With PBEsol, we obtain for GdNaS2 (R-3m) a formation energy of -1.9 eV per atom.
With mBEEF, we obtain for Cd3HgS5Zn (R3m) (remark: doubtful: it includes the strain energy of another functional's geometry) a formation energy of -0.6 eV per atom.
With BEEF-vdW, we obtain for Cs2PtCl4IBr (I4mm) (remark: doubtful: it includes the strain energy of another functional's geometry) a formation energy of -1.3 eV per atom.
With PBEsol, we obtain for Ti4InGa (C2/m) a formation energy of -0.3 eV per atom.
Calculations on AlHg2RbTe4 (I222) with r²SCAN yield a formation energy of -0.6 eV per atom.
With LDA, we obtain for Co4PdRu3 (P-6m2) (remark: not the ground state; doubtful: it includes the strain energy of another functional's geometry) a formation energy of 0.2 eV per atom.
With WC, we obtain for Co4Ti5W (P4/mmm) (remark: doubtful: it includes the strain energy of another functional's geometry) a formation energy of -0.3 eV per atom.
Calculations on ZnTiN2 (I41/amd) with PBEsol yield a formation energy of -0.9 eV per atom.
With PET-OMat-S (machine-learned potential), we obtain for Cs3AgH4 (Imm2) a formation energy of -0.1 eV per atom.
With rev-vdW-DF2, we obtain for Cd2PdPt3Y2 (P3m1) (remark: doubtful: it includes the strain energy of another functional's geometry) a formation energy of -0.8 eV per atom.
With HSE06, we obtain for Cu2GaPtSc4 (R-3m) a formation energy of -0.7 eV per atom.
Calculations on Ge3O8Ru (Immm) with SevenNet-l3i5 (machine-learned potential) yield a formation energy of -1.4 eV per atom.